{"formula": "monoclinic zirconia", "sg": "P2₁/c, No. 14", "case": "H-Mg pair (Hᵢ–Mg(Zr)), charge 0, spin 1/2, about C1 symmetry, nucleus: Zr with 7 O at 2.05 to 2.31 Å, 2.12 Å from the atom with the most spin", "xc": "HSE06", "remark": "this charge is never the stable one; the isotropic part is numerically unsure by about 3 MHz; the isotropic part lacks core polarization", "A(⁹¹Zr) principal value (smallest in magnitude) [MHz]": 9.32, "⁹¹Zr principal hyperfine coupling constant of intermediate magnitude [MHz]": 10.3, "⁹¹Zr principal hyperfine coupling constant of largest magnitude [MHz]": 11.2}
{"formula": "HfZrO4", "sg": "Pc", "case": "La on Hf's site next to a vacancy of O, polar orthorhombic phase, Hf and Zr in alternate (001) planes, charge -2, spin 1/2, on the O site with 2 Hf and 1 Zr at a mean 2.11 Å, about C1 symmetry, nucleus: Zr with 7 O at 2.00 to 2.29 Å, with the most spin", "xc": "HSE06", "remark": "hardly checked against measurements for such a metal; much of the isotropic part may be the PAW potential's error; the isotropic part is numerically unsure by about 3 MHz; the orbital term is left out, and may be large; the isotropic part lacks core polarization", "A(⁹¹Zr) principal value (smallest in magnitude) [MHz]": 4.28, "⁹¹Zr principal hyperfine coupling constant of intermediate magnitude [MHz]": 33.8, "⁹¹Zr principal hyperfine coupling constant of largest magnitude [MHz]": 37.5}